r²SCAN+rVV10 with HSE06 band edges run on Cmm2 V2MoO8 (010) with a P-3m1 Co2AlSi2 (01-11) overlayer (remark: this method failed a lab check: a barrier's change between two metals on one substrate) finished: n-type SBH = -0.126 eV, p-type SBH = 2.07 eV